First-principles data

the learned potential PET-OMATPES, at its own relaxed structure and not DFT's gives Rb2Mn3Se2O8 (P321) a MLIP-relaxed volume of 18.63 Å^3/atom, a formation energy ΔE_f with structures relaxed and evaluated by a machine-learned interatomic potential of -1.484 eV atom⁻¹ and a formation energy with respect to competing phases, with relaxations and energies from the same ML interatomic potential of 289 meV/atom. the learned potential PET-MAD, at its own relaxed structure and not DFT's gives Li2PbO2 (C2/c) a MLIP-relaxed volume of 11.92 Å^3/atom, a formation energy ΔE_f with structures relaxed and evaluated by a machine-learned interatomic potential of -1.642 eV atom⁻¹ and a formation energy with respect to competing phases, with relaxations and energies from the same ML interatomic potential of 59 meV/atom. the learned potential PET-OMATPES, at its own relaxed structure and not DFT's predicts that AgMnO3 (R-3) has a MLIP-relaxed volume of 11.13 Å^3/atom, a formation energy ΔE_f with structures relaxed and evaluated by a machine-learned interatomic potential of -1.223 eV atom⁻¹ and a formation energy with respect to competing phases, with relaxations and energies from the same ML interatomic potential of 35 meV/atom. the learned potential PET-MAD, at its own relaxed structure and not DFT's predicts that NbNS (Pmmn, #59) has a MLIP-relaxed volume of 18.33 Å^3/atom, a formation energy ΔE_f with structures relaxed and evaluated by a machine-learned interatomic potential of -1.040 eV atom⁻¹ and a formation energy with respect to competing phases, with relaxations and energies from the same ML interatomic potential of 43 meV/atom. the learned potential PET-MAD, at its own relaxed structure and not DFT's predicts that Zn3Si2S7 (P1) has a MLIP-relaxed volume of 20.38 Å^3/atom, a formation energy ΔE_f with structures relaxed and evaluated by a machine-learned interatomic potential of -0.828 eV atom⁻¹ and a formation energy with respect to competing phases, with relaxations and energies from the same ML interatomic potential of 49 meV/atom. the learned potential PET-MAD, at its own relaxed structure and not DFT's predicts that K2CuO2 (P4_2/mbc, #135) has a MLIP-relaxed volume of 20.35 Å^3/atom, a formation energy ΔE_f with structures relaxed and evaluated by a machine-learned interatomic potential of -0.995 eV atom⁻¹ and a formation energy with respect to competing phases, with relaxations and energies from the same ML interatomic potential of 221 meV/atom. the learned potential PET-MAD, at its own relaxed structure and not DFT's gives ScZr2Ge2 (P4/mbm, #127) a MLIP-relaxed volume of 19.60 Å^3/atom, a formation energy ΔE_f with structures relaxed and evaluated by a machine-learned interatomic potential of -0.888 eV atom⁻¹ and a formation energy with respect to competing phases, with relaxations and energies from the same ML interatomic potential of 30 meV/atom. the learned potential PET-OMATPES, at its own relaxed structure and not DFT's gives Li2Sr2Ni2N3 (I4/mmm, #139) a MLIP-relaxed volume of 16.19 Å^3/atom, a formation energy ΔE_f with structures relaxed and evaluated by a machine-learned interatomic potential of -0.559 eV atom⁻¹ and a formation energy with respect to competing phases, with relaxations and energies from the same ML interatomic potential of 22 meV/atom.